formula; symmetry; system; theory; remark; result
the sublimation 1/2 La2(C2H12B2N)6(s) → LaB6C6H36N3(g) (C2H12B2N has SMILES [BH3-][N+]([BH3-])(C)C); -; molecular crystal, space group Pna21, 4 formula units per primitive cell, hypothetical packing copied from the Y analogue; r2SCAN+rVV10//rev-vdW-DF2; the same calculation in rev-vdW-DF2 missed its lab check on differences between like compounds; "static-lattice sublimation energy 124.6 kJ mol⁻¹; latent heat of sublimation at 298 K, estimated by subtracting 2RT from the static energy 119.6 kJ mol⁻¹"
amorphous In-Ga-Zn oxide (In:Ga:Zn = 1:2:1); -; O atom (bonded to 2 In, 1 Ga and 1 Zn at 1.87 to 2.50 Å), defect-free, quenched sample 6; LAK on r2SCAN geometries; "such values missed their lab check; a learned potential made the glass; the sign means little, as η is near 1"; ¹⁷O quadrupole coupling constant (C_Q) -2.38 MHz
ordered Ga₀.₈₇₅Al₀.₁₂₅As; F-43m; aluminum-site carbon, chemically ordered alloy; DD-RSH-CAM; this method missed its lab check on levels; luminescence band width at 300 K for capture of a hole by the defect with charge 0 0.19 eV
amorphous In-Zn-O with In:Zn = 5:1; -; O atom (neighbours In at 2.10 Å (which has 6 O), In at 2.19 Å (5 O), In at 2.21 Å (5 O), In at 2.27 Å (6 O)), pristine, quenched model 7, 1 eV broadening, energies calibrated against the measured ZnO peak; r2SCAN with a full core hole; "such values missed their lab check; a learned potential made the glass"; "O K-edge XANES onset energy at σ = 0.25 Mb 531.40 eV; spectral centroid Ec of the oxygen K-edge absorption in the range 528 to 548 eV 538.62 eV; O K-edge XANES peak energy (peak 1 of 3) 532.8 eV; O K-edge photoabsorption peak location (no. 2 of 3) 540.0 eV; O K-edge absorption peak energy (3rd of 3 peaks) 543.4 eV"
gaseous Ta(OEt)5; -; name: pentaethoxotantalum; G0W0@ωB97X-D3(BJ)//ωB97X-D3(BJ); not checked against measurements; "binding energy of occupied level 13 counted down from the HOMO, degenerate levels counted once 15.4 eV; binding energy of occupied level 14 counted down from the HOMO, degenerate levels counted once 15.5 eV; binding energy of occupied level 15 counted down from the HOMO, degenerate levels counted once 15.8 eV; binding energy of occupied level 16 counted down from the HOMO, degenerate levels counted once 16.0 eV; binding energy of occupied level 17 counted down from the HOMO, degenerate levels counted once 16.2 eV; binding energy of occupied level 18 counted down from the HOMO, degenerate levels counted once 16.4 eV"
CH₃Cl* → CH₃* + Cl* on Al/Cu-terminated θ-CuAl₂(101); -; -; harmonic transition-state theory on rev-vdW-DF2; this method missed its lab check on barriers; "log10 k_fwd (s⁻¹) at 200 °C 5.9; log10 k_fwd (s⁻¹) at 300 °C 6.9; log10 k_fwd (s⁻¹) at 400 °C 7.7; log10 kb (s⁻¹ per site, unit coverages) at 300 °C -8.9; log10 of the reactive sticking probability at 300 °C -5.2"
the reaction SiH2I2* → SiHI2* + H* on Si-terminated CoSi2(111) precovered with 1.8 PF3 per nm²; -; 1.12 nm² cell; RPBE//rev-vdW-DF2; -; transition-state energy relative to the separately adsorbed products 1.38 eV
interstitial Sr atom in a-SiC:H with 42% H; -; charge state q = 0, lowest-energy site per supercell, averaged over supercells; r2SCAN meta-GGA; "this method missed its lab check; the glass is a bond-switching model"; nearest-neighbor distance of Sr 2.50 angstrom
a-In–Ga–Zn–O with cation ratio In:Ga:Zn = 2:3:1; -; "O atom (of a hydroxyl; neighbours Ga at 1.97 Å (which has 5 O), Ga at 1.97 Å (5 O); H at 0.974 Å; 0.97 Å from the defect) at interstitial H (charge +1; as a hydroxyl; nearest metals Ga at 2.4 Å, Ga at 2.5 Å, Ga at 2.9 Å, Ga at 2.9 Å and In at 3.4 Å), broadened by 1 eV, energy scale aligned to the experimental peak of ZnO"; r2SCAN with half a core hole; "such values missed their lab check; a learned potential made the glass"; "O K-edge XANES onset energy at σ = 0.25 Mb 534.20 eV; spectral centroid Ec of the oxygen K-edge absorption in the range 528 to 548 eV 540.50 eV; O K-edge XANES peak energy (peak 1 of 2) 538.3 eV; O K-edge photoabsorption peak location (no. 2 of 2) 542.6 eV"
O at an interstitial site near the interface between the MoS₂ monolayer and its amorphous HfO₂ overlayer; -; 0.4 Å into the monolayer MoS2 from interface 1, bonded to 3 Hf at charge +1, bonded to 3 Hf at charge -2, Fermi level at the VBM of monolayer MoS2, against O2 molecules; HISS; "one site in one model; its depth differs with its charge; not checked against measurements"; "E_form(q = -1) 2.54 eV; E_form(q = -2) 3.26 eV"
gaseous Mg(OAc)2; -; name: bis(acetato)magnesium; G0W0@ωB97X-D3(BJ)//ωB97X-D3(BJ); not checked against measurements; "binding energy of occupied level 2 counted down from the HOMO, degenerate levels counted once 11.8 eV; binding energy of occupied level 3 counted down from the HOMO, degenerate levels counted once 12.5 eV; binding energy of occupied level 4 counted down from the HOMO, degenerate levels counted once 14.0 eV; binding energy of occupied level 5 counted down from the HOMO, degenerate levels counted once 14.6 eV; binding energy of occupied level 6 counted down from the HOMO, degenerate levels counted once 16.2 eV; binding energy of occupied level 7 counted down from the HOMO, degenerate levels counted once 16.5 eV"
W-N scission by HF at an oxidized W nitride surface (aqueous, cluster model WO₂(OH)-NHWO₂OH); -; 3 additional explicit H₂O, etchant at 1 mol L⁻¹, path starting with binding of the new group at the metal center; PBE0-D3(BJ)/SMD//B3LYP-D4; "this method missed its lab check; the change with temperature is unreliable; the metal has fewer neighbors than in many solids, so may react far more easily than its film; the metal may hold too few waters; ωB97M-V's barriers on metals are below measured ones; forms with a further bridge, which can be much lower, were left out"; log10 of the pseudo-first-order Eyring rate constant per bond in s⁻¹ at 80 °C and 1 mol/L etchant 10.8